Simulation summary

* cubic In2O3, vanadium-on-In substitution, lowest-energy configuration for each charge state: DD-r²SCAN (remark: the supercell may bias an open shell's anisotropy; not checked against measurements) minimum dE_f/dε over defect orientations for biaxial tensile strain in the (001) plane, charge state 0 72 meV/%, largest (most positive or least negative) strain derivative of the formation energy among defect orientations, (001) biaxial tension, q = 0 77 meV/%, rate of change of the formation energy with uniaxial-stress tensile strain along [110], q = 0, lowest value over orientations 25 meV/%, dE_f/dε for uniaxial stress ∥ [110] (ε > 0 in tension, q = 0, max. over orientations) 26 meV/%